Simulation summary

| compound | symmetry | method | remark | cell volume per atom [Å³ per atom] |
|---|---|---|---|---|
| Mn₃Pb | Pm3̄m | r²SCAN+rVV10 | not the ground state | 17.9 |